Calculated properties

## Ba₅IrAg₂ (C2/c)
r²SCAN results
D(EF) with spin-orbit interaction: 0.57 per eV per atom

## Pd₅AlSn (P4/mmm)
r²SCAN results
D(EF) with spin-orbit interaction: 0.28 per eV per atom

## Rb2BaBi2O7 (I4/mmm)
r²SCAN results
D(EF) with spin-orbit interaction: 0.19 per eV per atom

## LaY5Au4 (P4/mmm)
r²SCAN results
D(EF) with spin-orbit interaction: 0.76 per eV per atom

## Sr₂Pt₂Au (Immm)
r²SCAN results
D(EF) with spin-orbit interaction: 0.34 per eV per atom

## Na₃YTi₂Te₆ (C2/m)
r2SCAN+rVV10 results
D(EF) with spin-orbit interaction: 0.11 per eV per atom

## BaPt₄Ge (C2/m)
r²SCAN results
D(EF) with spin-orbit interaction: 0.33 per eV per atom

## Ca₅Sn (Cmmm)
r²SCAN results
D(EF) with spin-orbit interaction: 0.59 per eV per atom

## Ni5Pt2GaSi2 (P4/mbm)
r²SCAN results
D(EF) with spin-orbit interaction: 0.42 per eV per atom

## TaNi₅Cu₂ (I4/mmm)
r²SCAN results
D(EF) with spin-orbit interaction: 0.49 per eV per atom
atomisation energy per atom including spin-orbit effects: 4.92 eV per atom

## HfPd2Au (P4/mmm)
r²SCAN results
D(EF) with spin-orbit interaction: 0.32 per eV per atom

## TaNbWMo₃ (P2₁/m)
r²SCAN results
D(EF) with spin-orbit interaction: 0.47 per eV per atom

## YIr₂Si₄ (Pnma)
r²SCAN results
D(EF) with spin-orbit interaction: 0.18 per eV per atom
atomisation energy per atom including spin-orbit effects: 5.88 eV per atom

## Y₇Co₂Bi₂ (Imm2)
r²SCAN results
D(EF) with spin-orbit interaction: 0.64 per eV per atom

## BaSrAuGe₃ (Fmmm)
r²SCAN results
D(EF) with spin-orbit interaction: 0.17 per eV per atom

## YSn2Te4 (Cmcm)
r2SCAN+rVV10 results
D(EF) with spin-orbit interaction: 0.41 per eV per atom